Computed values

r2SCAN meta-GGA run on tetragonal Ta₂CN in P4/mmm finished: formation energy from the elements = -0.8 eV per atom